First-principles data

When NbSn2ReSe8 in Cm is calculated with r2SCAN+rVV10 (remark: doubtful: it includes the strain energy of another functional's geometry), the energy of mixing from Nb3ReSe8 and Sn3ReSe8 in the Cm structure is 88.10 meV/atom.